Compound & Space group & Case & Method & Remark & Result \\
\hline
CoPd$_2$ & I4/mmm & (0 0 1)-oriented surface, slab thickness = 5.5 Å & PBEsol & - & density of states within about 0.2 eV of the Fermi level 1.125 states/eV per atom; spin polarisation near the Fermi level -65.63 %; largest spin moment on one atom 2.091 μB \\
CoCuInBi & Pmc21 & - & WC & - & density of states within about 0.2 eV of the Fermi level 0.740 states/eV per atom \\
ordered Hf$_{0.2}$Ti$_{0.8}$C & I4/mmm & (1 1 0)-oriented surface, slab thickness = 6.6 Å & r2SCAN & - & density of states within about 0.2 eV of the Fermi level 0.180 states/eV per atom \\
Hf$_2$TaMoSi$_2$ & Pmc2$_1$ & (1 1 0)-oriented surface, slab thickness = 9.7 Å & rMS-RPBEl & - & density of states within about 0.2 eV of the Fermi level 0.624 states/eV per atom \\
Pt2PdGe4 & R-3m & - & PBEsol & - & density of states within about 0.2 eV of the Fermi level 0.339 states/eV per atom; shear modulus (Hill average) 31.99 GPa; Young's modulus (Hill average) 89.20 GPa; elastic constant C11 173.0 GPa; elastic constant C12 133.6 GPa; elastic constant C13 97.23 GPa \\
CaAgGe2 & - & (010) film, about 8 Å thick (on the ordered crystal's own axes), with Cd for the outermost Ag & HSE06 & - & density of states within about 0.2 eV of the Fermi level 0.215 states/eV per atom \\
Sc$_5$Sb$_4$Te & I4/m & (0 0 1)-oriented surface, slab thickness = 11.6 Å & PBEsol & - & density of states within about 0.2 eV of the Fermi level 0.249 states/eV per atom \\
ScNi3Ga2 & P63/mmc & (10-10) surface, 3.5 Å film & HSE06 & - & density of states within about 0.2 eV of the Fermi level 0.456 states/eV per atom \\
Ag$_4$Cu$_3$ & I4mm & (1 0 0)-oriented surface, slab thickness = 4.2 Å & HISS & - & density of states within about 0.2 eV of the Fermi level 0.239 states/eV per atom \\
PtNiSb4 & P2/m & (110) surface, 12.6 Å film & r²SCAN+rVV10 & - & density of states within about 0.2 eV of the Fermi level 0.275 states/eV per atom \\
NiGe & P4/nmm & - & r2SCAN & - & density of states within about 0.2 eV of the Fermi level 0.295 states/eV per atom; mean Fermi velocity 6.322 10⁵ m/s \\
CeAgCd$_2$ & Fm$\bar{3}$m & - & HSE06 & - & density of states within about 0.2 eV of the Fermi level 0.355 states/eV per atom; spin polarisation near the Fermi level -9.72 %; largest spin moment on one atom 0.993 μB \\
Nb$_5$Mo$_4$ & I4/mmm & (1 1 0)-oriented surface, slab thickness = 13.6 Å & r2SCAN & - & density of states within about 0.2 eV of the Fermi level 0.813 states/eV per atom \\
Fe3PtNi3 & I4mm & - & PBEsol & doubtful: it relaxed to a cell whose proportions differ from the given one's by over 8% & density of states within about 0.2 eV of the Fermi level 1.074 states/eV per atom; spin polarisation near the Fermi level -58.12 %; shear modulus (Hill average) 76.08 GPa; Young's modulus (Hill average) 204.7 GPa; elastic constant C11 383.8 GPa; elastic constant C12 96.47 GPa \\
AgSn2Sb & R-3m & (11-20) surface, 4.2 Å film & r2SCAN & - & density of states within about 0.2 eV of the Fermi level 0.442 states/eV per atom \\
BaIrRhCu & R3m & (11$\bar{2}$0)-oriented surface, slab thickness = 6.5 Å & PBEsol & - & density of states within about 0.2 eV of the Fermi level 0.970 states/eV per atom; largest spin moment on one atom 0.000 μB \\
ordered CoTeCl$_{0.5}$Br$_{0.5}$ & Pmm2 & - & r2SCAN & doubtful & density of states within about 0.2 eV of the Fermi level 0.314 states/eV per atom; spin polarisation near the Fermi level 1.65 % \\
Pt$_2$AuGa$_2$ & P4/mbm & (1 0 0)-oriented surface, slab thickness = 14.8 Å & PBEsol & - & density of states within about 0.2 eV of the Fermi level 0.279 states/eV per atom \\
ReMo$_{3}$WS$_{10}$ & Cm, No. 8 & ultrathin sheet, 2-layer-thick film & HISS & - & density of states within about 0.2 eV of the Fermi level 0.061 states/eV per atom \\
Nb$_5$Ir$_4$Pd & P4/mmm & (1 1 0)-oriented surface, slab thickness = 6.0 Å & HSE06 & - & density of states within about 0.2 eV of the Fermi level 0.656 states/eV per atom \\
YPd$_3$Au$_4$ & Immm & (1 0 0)-oriented surface, slab thickness = 7.9 Å & HSE06 & - & density of states within about 0.2 eV of the Fermi level 0.281 states/eV per atom \\
NiPt & - & thin (001)-oriented layer, thickness ~8 Å, Ru replacing the outermost Ni atoms & HSE06 & doubtful: the cells may be in different spin or electronic states, so their differences needn't come from the stated change & density of states within about 0.2 eV of the Fermi level 0.509 states/eV per atom; spin polarisation near the Fermi level -42.48 %; largest spin moment on one atom 2.285 μB \\
YFe$_4$Si$_2$ & P4$_2$/mnm & (1 0 0)-oriented surface, slab thickness = 3.5 Å & MS-B86bl & - & density of states within about 0.2 eV of the Fermi level 0.650 states/eV per atom; largest spin moment on one atom 2.620 μB \\
RuFeSi & Cmcm & (1 0 0)-oriented surface, slab thickness = 5.7 Å & rVV10+SOC & - & density of states within about 0.2 eV of the Fermi level 0.936 states/eV per atom; largest spin moment on one atom 2.477 μB; largest orbital moment on one atom, in size 0.068 μB \\
NaO$_3$ & Imm2 & - & LDA & - & density of states within about 0.2 eV of the Fermi level 0.340 states/eV per atom; mean Fermi velocity 2.220 10⁵ m/s \\
TaMo$_{10}$ & C2/m & (1 1 0)-oriented surface, slab thickness = 12.4 Å & r2SCAN & - & density of states within about 0.2 eV of the Fermi level 0.698 states/eV per atom \\
RuCoNi & Pmm2 & (0 1 0)-oriented surface, slab thickness = 5.3 Å & vdW-DF-cx & - & density of states within about 0.2 eV of the Fermi level 1.628 states/eV per atom; spin polarisation near the Fermi level -30.83 %; largest spin moment on one atom 1.508 μB \\
CaLa2Zn & P4mm & (110) surface, 12.9 Å film & r²SCAN+SOC & - & density of states within about 0.2 eV of the Fermi level 1.114 states/eV per atom \\
Nb$_3$CN$_2$ & P2$_1$ & (0 1 0)-oriented surface, slab thickness = 15.6 Å & r²SCAN+D3(BJ) & - & density of states within about 0.2 eV of the Fermi level 0.352 states/eV per atom \\
PtPd2Cu & Cmcm & - & r²SCAN+rVV10 & - & density of states within about 0.2 eV of the Fermi level 1.446 states/eV per atom \\
TiPd4 & I4/m & (110) surface, 13.1 Å film & WC & - & density of states within about 0.2 eV of the Fermi level 0.913 states/eV per atom \\
Ta$_5$Ru & Cmmm & - & WC & - & density of states within about 0.2 eV of the Fermi level 0.802 states/eV per atom \\